DFT results

r2SCAN on r2SCAN+rVV10 geometries predicts that a surface Zn atom (bonded to 3 O, and to N of the adsorbate; 1.7 Å below the adsorbate-free surface's top heavy atom) beside intact adsorbed aniline on bare non-crystalline InGaZnO<sub>4</sub> (coverage 0.86 × 10¹⁴ cm⁻²) (remark: one small patch, and a learned potential made the glass) has a Bader charge on Zn in the ground state of 1.27 e and a Bader charge of Zn with the core hole (hole charge included) of 1.86 e.
r²SCAN predicts that Cu on Zn's site next to a vacancy of O in wurtzite ZnO [P63mc] (charge -1, atom: Zn with 4 O at 1.95 to 1.99 Å, 3.2 Å from the defect) has a ground-state Bader charge of Zn of 1.26 e and a Zn Bader charge variation ΔQ with respect to the perfect lattice of -0.01 e.